Simulation summary

- Nb$_2$Mo$_3$Si$_{10}$ in No. 69: optB88-vdW (remark: doubtful: it includes the strain energy of another functional's geometry) ΔH$_f$ -0.31 eV atom⁻¹
- CoPdHf$_3$Si$_4$ in No. 8: DFT-LDA (remark: doubtful: it includes the strain energy of another functional's geometry) ΔH$_f$ -0.81 eV atom⁻¹
- triclinic ordered ReS1.5Se0.5 in P-1, #2, ultrathin sheet, 1 layer: DFT-LDA (remark: doubtful: it includes the strain energy of another functional's geometry) ΔH$_f$ -0.62 eV atom⁻¹
- ScTiP in No. 129: rev-vdW-DF2 (remark: doubtful: it includes the strain energy of another functional's geometry) ΔH$_f$ -1.19 eV atom⁻¹
- Zn3PbSe4 in Pm-3m: MACE-MPA-0 (machine-learned potential) ΔH$_f$ -0.34 eV atom⁻¹
- Ti$_2$GeN in No. 194: SCAN (remark: doubtful: it includes the strain energy of another functional's geometry) ΔH$_f$ -1.35 eV atom⁻¹
- magnesium metagermanate in No. 11: rev-vdW-DF2 ΔH$_f$ -2.29 eV atom⁻¹ [lab value: MgGeO3 (phase not stated): formation enthalpy -1208.3 kJ/mol (298 K)]
- C40 VGe2 in P6422: GGA-PBEsol ΔH$_f$ -0.28 eV atom⁻¹
- Li$_2$RuBr$_6$ in No. 148: DFT-LDA ΔH$_f$ -1.14 eV atom⁻¹
- Ta$_3$Ti$_3$WCo$_5$ in No. 44: GGA-PBEsol ΔH$_f$ -0.22 eV atom⁻¹
- NbPd$_7$ in No. 139: HSE (remark: doubtful: it includes the strain energy of another functional's geometry) ΔH$_f$ -0.39 eV atom⁻¹
- MnIr$_3$Al$_2$ in No. 164: GGA-PBEsol ΔH$_f$ -0.67 eV atom⁻¹
- Mn$_3$CrGa$_2$ in No. 38: r²SCAN (remark: doubtful: a missing or small moment may come from starting with too little spin, or none) ΔH$_f$ 0.17 eV atom⁻¹
- Nb2Mo2Co3 in P3m1: PET-OMat-S (machine-learned potential) ΔH$_f$ -0.06 eV atom⁻¹
- VCu2 in P6/mmm: rev-vdW-DF2 (remark: doubtful: it includes the strain energy of another functional's geometry) ΔH$_f$ 0.08 eV atom⁻¹
- In$_4$AlN$_2$As$_3$ in No. 160: GGA-PBEsol ΔH$_f$ -0.04 eV atom⁻¹